Simulation summary

Compound  Symmetry  Functional  Remark  Elastic tensor component C$_{11}$ [GPa]  Elastic tensor component C$_{12}$ [GPa]  Elastic tensor component C$_{13}$ [GPa]  Elastic tensor component C$_{22}$ [GPa]  Elastic tensor component C$_{23}$ [GPa]  Elastic tensor component C$_{33}$ [GPa]
Ti4N  Cmmm  r²SCAN  elastically unstable  218  124  95.2  289  58.3  285